DFT results

formula	system	theory	remark	outward kinetic energy left to the O once it has escaped (estimated after a recoil of 7.58 eV) [eV]	outward kinetic energy left to the O once it has escaped (estimated after a recoil of 9.35 eV) [eV]
bare bixbyite In2O3(111)	recoil ejection of O from the surface, O atom 1.36 Å below the topmost atom, with 4 O-In bonds to the surface, recoil along the outward surface normal, 1.78 nm² cell, 0 K	r²SCAN molecular dynamics	not checked against measurements	0.26	2.27